V$_3$MoS$_6$ in P6$_3$22 was studied in DFT (r2SCAN), where its mean Bader charge (V) equals 1.40 e, its mean Bader charge (Mo) equals 1.32 e and its mean Bader charge (S) equals -0.92 e. MnRuRhGa in F-43m was studied in DFT (r2SCAN), where its mean Bader charge (Mn) equals 0.82 e, its mean Bader charge (Ru) equals -0.57 e, its mean Bader charge (Rh) equals -0.74 e and its mean Bader charge (Ga) equals 0.48 e. Within r²SCAN+rVV10, C$_{13}$H$_{16}$N$_4$O$_5$ in Cc is found to have a mean Bader charge (C) of 0.57 e, a mean Bader charge (H) of 0.25 e, a mean Bader charge (O) of -1.24 e and a mean Bader charge (N) of -1.30 e. Pd$_2$Au$_6$Ga in P-1 was studied in DFT (r2SCAN), where its mean Bader charge (Pd) equals -0.01 e, its mean Bader charge (Au) equals -0.13 e and its mean Bader charge (Ga) equals 0.77 e. Sc4Cu2AuAl in R-3m was studied in DFT (r2SCAN), where its mean Bader charge (Sc) equals 1.50 e, its mean Bader charge (Cu) equals -1.32 e, its mean Bader charge (Au) equals -2.21 e and its mean Bader charge (Al) equals -1.17 e. rubidium monosilicide in I4$_1$/acd was studied in DFT (r2SCAN), where its mean Bader charge (Rb) equals 0.73 e and its mean Bader charge (Si) equals -0.73 e. Sc$_2$CoAuC in P4/mmm was studied in DFT (r2SCAN), where its mean Bader charge (Sc) equals 1.69 e, its mean Bader charge (Co) equals 0.01 e, its mean Bader charge (Au) equals -1.66 e and its mean Bader charge (C) equals -1.73 e. Within DFT (r2SCAN), Zr5Mn4Fe in P4/mmm is found to have a mean Bader charge (Zr) of 0.96 e, a mean Bader charge (Mn) of -0.88 e and a mean Bader charge (Fe) of -1.29 e. Ca3Co2O7 in Cc was studied in r²SCAN+U, where its mean Bader charge (Ca) equals 1.59 e, its mean Bader charge (Co) equals 1.70 e and its mean Bader charge (O) equals -1.17 e. K₃ReTeO₈ in #160 was studied in DFT (r2SCAN), where its mean Bader charge (K) equals 0.89 e, its mean Bader charge (Re) equals 2.92 e, its mean Bader charge (Te) equals 3.12 e and its mean Bader charge (O) equals -1.09 e. Within DFT (r2SCAN), Ru$_2$MoGa in P4/mmm is found to have a mean Bader charge (Ru) of -0.61 e, a mean Bader charge (Mo) of 0.73 e and a mean Bader charge (Ga) of 0.50 e. Tl$_3$Pu$_2$HfS$_6$ in C2/m was studied in r²SCAN+rVV10, where its mean Bader charge (Tl) equals 0.59 e, its mean Bader charge (Pu) equals 1.69 e, its mean Bader charge (Hf) equals 2.19 e and its mean Bader charge (S) equals -1.22 e.